We ran DFT (r2SCAN) on Mg₂Pd₂Pt₄P (space group I4/mmm, No. 139) and found that its CIE L* is 79, its color coordinate a* is 4, its CIELAB b* (+ yellow, − blue) is 4 and its chroma in the CIE L*a*b* colour space is 5.